Simulation summary

OSiO on CsCl-structured RuSi(110), mixed Ru/Si termination was studied in optB88-vdW//rev-vdW-DF2 (remark: the same calculation in rev-vdW-DF2 missed its lab check; the surface itself rearranges; a pose that displaces a surface atom is lower), where its formation energy (against H2O(g), SiH4(g) and H2(g)) equals -2.02 eV.

Mo (single atom) / free-standing pristine 1L 1T-SnS$_2$ (saddle-point geometry for through-sheet diffusion) was studied in r²SCAN+rVV10, where its distance from the sheet's mid-plane equals 0.46 Å, its Bader charge of Mo equals 0.97 e, its Hirshfeld moment of Mo equals 0.00 μB, its net spin moment equals 0 μB, its shortest Mo-S distance equals 2.12 Å and its shortest Mo-Sn distance equals 2.61 Å.

Within ωB97X-D3(BJ), gaseous TiCl2(NH3) (name: amminedichlorotitanium) is found to have a shortest Ti-Cl distance (center to ligand) of 2.282 Å, a longest Ti-Cl distance (center to ligand) of 2.293 Å, a Ti-N distance of 2.213 Å, a Cl-Ti-Cl angle of 156 degrees, a smallest Cl-Ti-N angle of 96 degrees and a largest Cl-Ti-N angle of 108 degrees.

the gas-phase ligand exchange Zn(CH3)2 + BH3 → ZnH(CH3) + BH2CH3 was studied in collision theory for hard spheres 5 Å across (remark: not checked against measurements; no saddle was found, and the real rate may be far lower), where its log10 of an upper bound on the rate constant in cm³ molecule⁻¹ s⁻¹ (100 °C, high-pressure limit) equals -9.2, its log10 of an upper bound on the rate constant in cm³ molecule⁻¹ s⁻¹ (200 °C, high-pressure limit) equals -9.1, its log10 of an upper bound on the rate constant in cm³ molecule⁻¹ s⁻¹ (300 °C, high-pressure limit) equals -9.1 and its log10 of an upper bound on the rate constant in cm³ molecule⁻¹ s⁻¹ (400 °C, high-pressure limit) equals -9.1.

Al interstitial in a-Si$_4$O$_5$N$_2$ (energetically preferred site of each cell, arithmetic mean over cells) was studied in PBEsol on r²SCAN geometries (remark: not checked against measurements; a learned potential made the glass), where its transition level above valence band (+3/+1) equals 0.00 eV.

layer of Si adatoms on the (0001) surface of Co (cell cross-section 0.85 nm^2) was studied in r²SCAN+rVV10//rev-vdW-DF2 (remark: not checked against measurements), where its mean formation energy per adsorbate (1.2 per nm², against SiH4(g) and H2(g)) equals -0.19 eV.

Within DFT-r2SCAN, an In atom (bonded to 5 O; 3.63 Å from the defect) at interstitial H (charge -1; as a hydroxyl; nearest metals Zn at 2.5 Å, Zn at 2.5 Å, Zn at 3.2 Å, Ga at 3.6 Å and In at 3.6 Å) in reduced-density amorphous InGaZnO$_4$ (ρ = 4.75 g cm⁻³) (remark: not checked against measurements; a learned potential made the glass; metals trap two of the electrons, and in HSE06 such forms are almost never as stable as charge +1; without the cell's charged background, about 0.2 eV higher per unit of positive charge; with the core hole its sign may differ) is found to have an initial-state In 1s binding-energy shift (relative to its element's mean in the defect-free film) of -0.14 eV and an initial-state In 1s binding-energy shift (relative to the same atom without the defect) of -0.05 eV.

Within HSE06 on r²SCAN geometries, a Zn atom (neighbours O at 1.90, 1.96, 1.99 and 2.13 Å; nearest metal Ga at 2.72 Å; 2.5 Å from the defect) at interstitial H (charge +1; as a hydroxyl; nearest metals In at 2.5 Å, Zn at 2.5 Å, In at 2.7 Å, In at 2.7 Å and Zn at 2.7 Å) in amorphous In-Ga-Zn oxide (In:Ga:Zn = 1:1:2) (remark: such values missed their lab check; a learned potential made the glass) is found to have a quadrupole coupling C_Q of ⁶⁷Zn of -21.6 MHz and a field-gradient asymmetry η of 0.29.

Within r²SCAN+rVV10, layered hexagonal (held flat) GaN with Mg on 8.33% of the cation sites and Ti on 8.33% of the cation sites (stress-free, one quasi-random Ga40Mg4Ti4N48 cell) is found to have an effective coordination number of Ga of 3.7, a mean bond length of Ga of 1.958 Å, an effective coordination number of Mg of 4.2, a mean bond length of Mg of 2.074 Å, an effective coordination number of Ti of 4.2 and a mean bond length of Ti of 1.969 Å.

the fragmentation of gaseous InCl$_2$I⁺ to InCl$_2$⁺ and a neutral I atom was studied in ωB97M-V//ωB97X-D3(BJ) (remark: not checked against measurements), where its dissociation energy at 0 K equals 1.00 eV.

Within r²SCAN+rVV10, thiophene adsorbed on bare Ru(0001) (molecularly adsorbed at 0.99 per nm²) (remark: at best metastable, as a reacted form is lower in r2SCAN+rVV10) is found to have a net Bader charge on the adsorbate of -0.35 e and a work function change on adsorption of -0.92 eV.

CH$_3$C(CH$_2$)O(ads) → CH$_3$CCH$_2$(ads) + O(ads) on the Mo(110) surface was studied in optB88-vdW//rev-vdW-DF2 (remark: the same calculation in rev-vdW-DF2 missed its lab check), where its activation barrier from the adsorbed reactant equals 0.64 eV.